First-principles data

Eu4Be3Ge3F2 [R3m] | r2SCAN meta-GGA (remark: the magnetic order is undecided) | maximum magnetic moment on an individual atom: 6.77 μ_B | magnetic polarization J: 1.42 T | absolute value of the spin polarization at E$_F$: 95 % | magnetic energy difference ΔE = E$_{other}$ − E$_{FM}$ (lowest-energy other order): 1 meV per magnetic atom
W$_2$MnRuP$_4$ [Pc] | r2SCAN meta-GGA | maximum magnetic moment on an individual atom: 2.93 μ_B | magnetic polarization J: 0.00 T | absolute value of the spin polarization at E$_F$: 0.0 % | magnetic energy difference ΔE = E$_{other}$ − E$_{FM}$ (lowest-energy other order): -93 meV per magnetic atom